Relaxed structures from a DFT study of interstitial O near the interface of amorphous HfO2 on amorphous SiO2

They can include metastable forms and reference structures, such as a clean host or a free molecule. Learned potentials proposed many of the starting structures, and made any amorphous part.

A periodic cell (Hf80O301Si70, charge -2), relaxed in HSE06:
451
Lattice="11 11 0 -11 11 0 0 0 24.3671" pbc="T T T"
O 7.026 14.686 0.047
O -3.936 14.677 0.061
Hf -2.928 18.362 0.076
Hf -2.973 7.361 0.175
Hf -7.743 10.748 0.228
Hf 3.368 10.797 0.214
Si -2.998 13.333 0.157
Si 7.996 13.385 0.179
O 0.729 19.678 0.378
O 1.181 3.279 0.565
O 0.845 8.782 0.633
O 1.297 14.243 0.551
O -3.985 12.189 0.816
Hf -6.69 7.606 0.885
Hf 4.347 7.61 0.937
O 7.048 12.266 0.922
O -1.656 13.77 0.995
O -1.692 2.824 1.066
Hf -0.371 15.619 1.096
Hf -0.412 4.65 1.167
O -4.781 8.005 1.227
O 6.278 8.025 1.176
O 1.69 11.311 1.236
Hf -0.221 21.262 1.23
O -9.45 11.246 1.269
O -2.184 16.796 1.267
O -2.004 8.693 1.449
Hf -0.142 10.482 1.438
O -1.952 19.711 1.36
O -2.285 5.794 1.459
Hf -3.714 10.098 1.494
Hf 7.278 10.103 1.462
O -7.6 9.267 1.843
O 3.539 9.325 1.876
O 9.081 11.152 1.937
O -7.076 11.859 1.859
O 3.99 11.944 1.873
O -1.998 11.16 1.994
Hf -8.805 13.109 2.083
Hf 2.213 13.112 2.133
O 0.627 5.91 2.312
O 0.639 16.865 2.298
O 3.405 6.717 2.475
O -6.866 14.329 2.492
O 4.137 14.406 2.544
O 3.435 17.701 2.461
Hf -5.382 12.919 2.649
Hf 5.649 12.977 2.708
O -3.644 13.921 2.737
O 0.15 12.345 2.83
O -5.194 10.789 2.888
O 5.863 10.838 2.924
Hf -3.185 15.91 2.924
O 0.236 20.05 2.893
O 0.223 1.571 2.986
O 0.197 9.163 3.026
O 7.395 14.009 2.963
Hf -1.731 1.888 3.087
Hf -1.748 12.927 3.109
O -1.19 15.12 3.084
O -1.165 4.148 3.233
Hf -3.091 4.96 3.198
Hf 1.632 7.653 3.245
O 7.587 9.189 3.258
Hf 1.631 18.572 3.254
O 1.622 3.564 3.412
O -3.44 9.212 3.359
O 1.446 14.443 3.449
O -5.096 16.475 3.399
Hf -1.65 19.274 3.405
Hf -1.658 8.329 3.474
Hf -7.325 10.438 3.486
Hf 3.739 10.485 3.521
O -5.017 5.512 3.594
Hf 3.962 5.043 3.663
Hf 4.007 16.11 3.689
O -8.438 12.034 3.941
O 2.519 12.025 3.946
O -2.71 17.644 4.026
O -2.685 6.694 4.269
O 8.222 11.602 4.337
Hf 0.273 15.98 4.349
Hf 0.404 5.029 4.351
O 2.776 8.79 4.438
O -2.798 11.635 4.385
O -0.073 7.128 4.459
O -8.254 8.761 4.459
O -0.095 18.101 4.456
O 2.213 6.017 4.622
O -5.586 12.668 4.607
O 5.328 12.752 4.624
O 2.159 16.956 4.586
Hf 6.707 10.071 4.842
Hf -4.347 10.202 4.849
O -3.256 15.333 4.854
Hf 1.116 2.03 4.986
Hf 1.116 13.033 5.059
O -1.006 13.399 5.133
O -1.006 2.358 5.184
O -6.351 10.212 5.194
O 4.732 10.173 5.193
O 6.156 8.164 5.347
O -7.127 14.839 5.317
O 3.85 14.925 5.331
O -1.692 20.093 5.275
O -3.354 4.457 5.4
O -4.85 8.253 5.435
O -1.658 9.081 5.38
Hf -4.29 17.179 5.477
O 4.504 17.334 5.546
O 4.596 6.216 5.583
Hf -4.422 6.31 5.599
O -10.713 11.201 5.634
O 0.302 11.216 5.688
O 1.281 3.905 5.833
O 1.214 14.943 5.848
O -0.82 5.318 6.045
O -0.973 16.332 6.037
Hf 4.191 8.332 6.122
Hf -6.867 8.399 6.146
Hf -1.762 11.423 6.103
Hf 9.213 11.372 6.069
Hf -1.121 7.324 6.311
Hf -6.581 13.12 6.294
Hf -1.118 18.383 6.316
Hf 4.465 13.266 6.355
Hf -2.256 14.767 6.512
Hf -1.936 3.646 6.556
Hf 2.797 5.169 6.612
O -8.603 12.607 6.63
O 2.453 12.706 6.633
Hf 2.722 16.186 6.595
O -3.645 10.657 6.696
O 7.343 10.652 6.682
O -2.976 6.787 7.033
O -3.874 15.927 7.046
O -2.954 18.146 6.983
O -2.643 12.891 7.141
O 8.36 12.857 7.13
O 0.497 8.057 7.214
O 2.875 9.802 7.17
Hf 0.921 10.066 7.169
Hf -10.098 10.195 7.201
O 0.528 19.161 7.154
O -8.179 9.731 7.335
O 3.077 7.064 7.394
O -6.105 11.486 7.506
O 4.94 11.595 7.453
O 3.155 18.042 7.452
O -5.133 13.73 7.57
O 5.924 13.921 7.622
O 9.883 10.374 7.747
O -1.101 10.382 7.767
O 3.424 3.674 7.937
O -5.909 8.735 7.901
O 5.085 8.707 7.895
O 0.009 3.033 8.025
O 3.422 14.732 7.955
O 1.211 16.586 7.979
O 1.284 5.474 8.075
O -5.214 5.778 8.148
O 0.134 13.975 8.128
Hf -4.213 11.927 8.232
Hf 6.787 11.987 8.215
Hf 1.839 2.299 8.522
O -2.217 4.249 8.471
O 5.426 5.77 8.574
Hf 1.889 13.222 8.56
O -2.063 15.209 8.55
O 1.087 11.331 8.712
O -10.03 11.467 8.742
Hf -3.308 16.962 8.733
Hf 4.018 10.393 8.843
Hf 1.67 18.459 8.806
Hf -3.256 6.025 8.933
Hf 1.734 7.338 8.95
Hf -6.969 10.364 8.953
Hf -0.211 4.643 9.235
O -1.269 6.524 9.175
Hf -5.814 14.861 9.181
Hf -0.152 15.633 9.213
O -1.267 17.511 9.171
Hf 5.112 15.022 9.268
Hf -6.106 7.387 9.351
Hf 4.844 7.448 9.448
O 6.078 10.445 9.548
O -7.609 12.336 9.501
O 3.462 12.319 9.527
O 3.138 8.704 9.581
O -4.909 10.418 9.576
O -2.527 12.044 9.613
O 8.451 12.101 9.626
O 0.409 19.946 9.636
O -7.817 8.532 9.668
O 0.418 8.851 9.705
Hf -0.805 10.733 9.733
Hf 10.143 10.778 9.74
O -4.079 7.592 9.828
O 6.911 7.567 9.797
O 3.772 16.821 9.955
O 3.264 6.254 10.109
O -4.983 13.126 10.079
O 6.001 13.204 10.067
O -4.038 15.499 10.092
O -4.11 4.613 10.203
O 1.373 3.52 10.308
O 1.467 14.573 10.324
Hf -2.896 13.879 10.506
O 1.041 17.272 10.465
O 0.809 6.125 10.553
O 9.05 9.274 10.632
Hf 7.984 13.88 10.567
O -1.943 9.274 10.668
Hf -0.668 18.626 10.838
O -1.167 3.697 10.887
Hf -0.673 7.601 10.906
Hf 7.042 9.324 10.926
O -1.093 14.736 10.929
O -6.997 14.77 10.905
Hf -3.94 9.363 10.981
O -0.111 11.967 11.06
O 4.033 14.673 11.059
O -0.172 0.904 11.167
O -5.89 8.385 11.3
O -7.086 10.664 11.291
O 5.097 8.386 11.364
O 3.913 10.651 11.368
Hf 4.25 12.687 11.433
Hf -6.779 12.752 11.384
Hf 2.494 5.095 11.492
Hf 2.602 16.087 11.458
Hf 0.254 2.624 11.904
O -2.137 6.579 11.882
Hf 0.325 13.65 11.886
O -2.065 17.631 11.911
Si -6.826 9.361 12.209
O 7.269 10.835 12.158
O -3.715 10.872 12.187
Si 4.173 9.368 12.283
O 2.408 12.904 12.381
O -8.599 12.994 12.367
O -3.078 13.402 12.387
O 7.942 13.354 12.425
O 0.319 18.877 12.521
O 0.318 7.764 12.591
O -5.542 12.646 12.899
O 5.495 12.617 12.95
O 0.923 4.368 13.039
O -3.776 8.197 12.972
O 7.221 8.204 12.989
O -8.096 8.736 12.99
O 2.883 8.727 13.022
Si -3.987 12.219 13.019
Si 7.034 12.152 13.044
O 1.052 15.39 12.983
O 3.437 5.887 13.066
O 3.486 16.908 13.055
Si -2.683 7.004 13.309
Si -2.631 18.068 13.323
O -5.827 9.756 13.456
O 5.17 9.753 13.534
O 0.345 1.932 13.803
O 0.323 12.961 13.773
Si 1.832 12.438 13.852
Si -9.122 12.485 13.85
O -8.97 10.914 13.977
O 1.862 10.863 13.999
O -3.364 5.807 14.145
Si -0.003 7.558 14.14
Si -4.851 8.68 14.143
Si 0.035 18.644 14.072
Si 6.162 8.67 14.181
O -3.299 16.88 14.184
O -1.61 7.731 14.285
Si -8.72 9.392 14.345
O -1.335 15.202 14.252
O -1.563 18.82 14.288
Si 4.302 6.053 14.402
O -5.639 7.315 14.426
Si 2.206 9.36 14.363
Si 0.256 15.619 14.414
Si 4.327 17.045 14.41
O -1.402 4.163 14.457
Si 0.198 4.56 14.514
O 5.342 7.318 14.471
O -3.56 11.944 14.563
O 7.499 11.871 14.57
O -5.918 15.642 14.621
O 5.038 15.602 14.675
O 0.432 17.201 14.651
O 0.378 6.138 14.777
O 0.871 8.659 14.918
O 2.78 13.116 14.946
O -8.174 13.178 14.938
O 0.918 19.727 14.871
Si -2.576 15.784 15.13
Si -2.68 4.809 15.227
O -3.946 9.396 15.275
O 7.099 9.356 15.317
O -7.678 9.31 15.577
O 3.271 9.321 15.566
Si 7.763 10.812 15.73
Si -3.367 10.872 15.727
O 3.45 6.276 15.784
O -3.75 14.835 15.751
O 7.179 14.814 15.835
O 0.724 14.939 15.804
O 3.531 17.33 15.813
O 0.717 3.871 15.886
Si -5.36 14.949 15.972
Si 5.559 14.873 16.031
O 9.331 10.884 16.178
O -1.836 10.924 16.28
O 4.912 13.41 16.329
O -5.994 13.491 16.276
Si -7.528 13.019 16.401
Si 3.353 12.981 16.441
O -1.838 16.453 16.397
O -2.09 5.673 16.461
O 0.253 12.496 16.823
O 0.414 1.393 16.874
Si 3.364 9.953 17.035
O -4.252 11.266 17.016
O -7.722 11.53 16.955
O 3.018 11.516 17.008
Si -7.617 9.941 17.052
O 7.034 11.246 17.098
Si 0.863 13.996 17.099
Si 0.967 2.916 17.156
Si 4.163 6.185 17.237
O -5.903 15.849 17.229
Si 4.316 17.221 17.232
O 5.003 15.747 17.296
O 2.568 2.92 17.4
O -5.389 7.185 17.38
Si 10.087 11.618 17.418
Si -1.023 11.707 17.449
O 2.456 13.939 17.394
O 4.872 9.917 17.489
O 5.198 7.385 17.558
O -6.203 9.644 17.713
Si -2.114 16.748 17.945
O 2.47 9.069 18.037
O -8.654 9.194 18.035
Si -2.011 5.753 18.059
O -3.469 17.548 18.077
O -1.762 1.769 18.211
Si -4.835 10.316 18.16
Si 6.218 10.375 18.155
O -1.9 12.859 18.206
O 3.039 6.419 18.383
O 0.11 14.523 18.441
O 3.277 17.658 18.384
O 0.257 3.396 18.535
O -0.658 6.497 18.523
O -3.9 9.041 18.5
O -0.902 17.631 18.496
Si 6.404 7.504 18.622
O 6.97 9.016 18.612
O 10.4 10.516 18.563
O -0.606 10.666 18.62
O -2.187 4.283 18.679
O -3.201 6.577 18.695
Si -4.457 7.527 18.654
O -2.329 15.386 18.774
Si -1.355 14.143 19.041
Si -1.244 3.055 19.056
Si 2.65 7.849 19.086
Si 2.605 18.971 19.075
O 5.964 11.281 19.448
O -5.051 11.196 19.476
O 1.202 18.537 19.646
O 1.27 7.646 19.835
Si -0.269 7.243 19.903
Si -0.339 18.233 19.868
O 5.975 7.047 20.118
O -5.208 7.256 20.05
Si -1.097 10.222 20.105
Si 9.907 10.21 20.078
O 3.743 8.329 20.19
O -1.096 8.612 20.165
O -7.471 8.474 20.321
O -1.089 19.613 20.275
O -2.59 10.752 20.407
O 8.424 10.773 20.365
Si 7.014 11.505 20.639
O -1.368 13.869 20.645
O -1.331 2.85 20.671
Si -4.004 11.474 20.66
O -3.83 13.063 20.759
O 7.203 13.087 20.788
O -0.52 17.136 21.045
O -0.503 6.212 21.133
Si 4.784 7.507 21.121
Si -6.351 7.611 21.122
O 10.921 10.954 21.101
O -0.117 10.883 21.213
Si -2.648 2.85 21.622
Si -2.683 13.831 21.598
O 3.964 6.251 21.716
O 3.91 17.286 21.676
O -3.19 4.322 21.981
O -4.68 10.93 22.006
O 6.334 10.929 21.968
O -3.234 15.297 21.965
O -5.619 8.477 22.291
O 5.443 8.466 22.263
O 1.056 18.517 22.47
O 0.991 1.893 22.573
Si -10.565 11.355 22.571
O 0.991 12.864 22.599
O 5.213 15.249 22.626
Si -0.29 17.555 22.6
Si -0.341 6.619 22.697
O 1.024 7.543 22.692
Si 0.431 11.328 22.663
O 2.619 15.096 22.744
O -5.808 15.196 22.704
O 2.593 4.119 22.799
Si 3.877 16.145 22.844
Si 3.883 5.134 22.904
O -9.267 10.298 22.877
Si -4.894 9.728 23.028
Si 6.168 9.723 22.993
O 1.735 10.285 22.966
O -2.484 13.025 22.995
O 8.541 13.058 23.036
Si -4.305 4.637 23.127
Si -4.311 15.611 23.143
O -1.543 18.412 23.084
O -1.593 7.477 23.17
Si 1.593 19.678 23.418
Si 1.952 2.813 23.522
Si 2.029 13.771 23.483
O -4.217 17.145 23.533
O -4.21 6.16 23.553
Si 1.605 8.711 23.607
O -0.101 16.333 23.636
O -0.225 5.365 23.716
O 7.551 9.358 23.743
O -7.842 8.614 23.815
O -3.529 9.342 23.807
O 10.43 11.022 23.753
O 3.207 8.632 23.877
O -0.537 11.038 23.89
O 3.192 12.745 23.94
O -7.944 12.791 24.117
O 3.929 16.927 24.248
O 3.941 5.931 24.294
O -5.801 10.267 24.261
O 5.322 10.287 24.266
